Calculations on C on the O site next to Y on the Hf site in m-HfO2 (charge +2, spin 1/2, on the O site with 3 Hf at a mean 2.08 Å, about C1 symmetry, nucleus: Hf with 6 O at 2.06 to 2.22 Å and 1 C at 2.30 Å, 2.3 Å from the atom with the most spin) with r2SCAN on HSE06 geometries yield a net unpaired spin inside the atomic Voronoi polyhedron of 0.096 electrons.
Calculations on Sc on the Si site in 4H-SiC (4H polytype, charge 0, spin 1/2, on the quasi-cubic site of Si, about Cs symmetry, nucleus: Si with 4 C at 1.87 to 1.88 Å, 1.87 Å from the atom with the most spin, mean of 3 alike) with PBEsol on HSE06 geometries yield a net unpaired spin inside the atomic Voronoi polyhedron of 0.006 electrons.